Simulation summary

formula, case, method, remark, binding energy (positive if bound) relative to interstitial F 5.9 Å into the amorphous SiO2 (Fermi level at the VBM of orthorhombic Hf0.5Zr0.5O2) [eV], binding energy (positive if bound) relative to interstitial F 5.9 Å into the amorphous SiO2 (Fermi level at mid-gap of orthorhombic Hf0.5Zr0.5O2) [eV]
an O vacancy with added F near the interface of orthorhombic Hf0.5Zr0.5O2(100) on amorphous SiO2, 5.7 Å into the amorphous SiO2 from interface 1, HSE06 hybrid DFT, one site in one model; includes a wider rearrangement of the stack; not checked against measurements, 2.87, 2.87